Within PBEsol ΔSCF on r2SCAN+rVV10 geometries, a surface Mo atom (bonded to 10 Mo, and to Cl and Ta of the adsorbate; 0.1 Å above the adsorbate-free surface's top heavy atom; one of 2 alike) beside the adsorbed product of the step TaCl5 → TaCl4* + Cl* on clean Mo(110) surface (θ = 0.89 nm⁻²) (remark: its lab check passed, but had no case like this; the product may have lower forms) is found to have a Mo 3d5/2 binding energy (referenced to the Fermi level, calibrated to one measured line) of 227.85 eV and an EB(Mo 3d5/2) − EB(substrate Mo 3d5/2) of -0.04 eV.